{"formula": "HfZrO4", "sg": "No. 4", "case": "Gd atom occupying a Zr lattice site (Gd(Zr)), alloy with an ordered atomic arrangement", "xc": "r²SCAN", "distance between Gd and its nearest neighbor O in the 0 charge state [Å]": 2.17, "Gd displacement from the ideal lattice site, charge state 0 [Å]": 0.05}